DFT results

When Br<sub>Te</sub> (next to 3 Bi) in a sheet of BiSbSeTe<sub>2</sub> (25% Br substitution) is calculated with DFT-r2SCAN (remark: doubtful), the electron work function is 4.08 eV.
When PbSn3Te3Se [Amm2] is calculated with DFT-PBEsol, the enthalpy of formation is -0.34 eV/atom.
When the (10-10) face of hexagonal Rh<sub>2</sub>Sr [P6<sub>3</sub>/mmc] (film thickness 14.0 Å) is calculated with DFT-HSE06, the density of states within about 0.2 eV of the Fermi energy is 0.668 states/eV per atom.
We ran DFT-PBEsol on AgCuIn₂Te₃S [Cm] and found that its enthalpy of formation is -0.27 eV/atom.